Simulation summary

crystal  system  method  remark  Hf 4f7/2 BE shift from the substrate signal [eV]
amorphous HfO2 with 6.7 OH per nm²  surface Hf atom (bonded to 6 O, and to O of the adsorbate; 2.3 Å below the adsorbate-free surface's top heavy atom; one of 2 alike) beside intact adsorbed butanal, coverage 0.84 per nm²  PBEsol ΔSCF on r2SCAN+rVV10 geometries  its lab check passed, but had no case like this; one small patch, and a learned potential made the glass; a bond of the surface opens; less sure for a transition metal in a compound  0.42